LaNi4Ir [No. 65] by DFT (r2SCAN) -> B0 160 GPa
Pb7LaGdTh7Cl48 [No. 1] by r2SCAN+rVV10 -> B0 25 GPa
ZnSc5GaAl4O16 [No. 12] by DFT (r2SCAN) -> B0 194 GPa
HfCoSn [No. 216] by DFT (r2SCAN) -> B0 128 GPa
Ca3CuAsSe2 [No. 194] by r2SCAN+rVV10 -> B0 62 GPa
LiZr3Ni2N [Fd-3m] by DFT (PBEsol) -> B0 147 GPa
KSn2Ge3 [No. 12] by DFT (r2SCAN) -> B0 41 GPa
Re7CN2 [No. 187] by DFT (r2SCAN) -> B0 419 GPa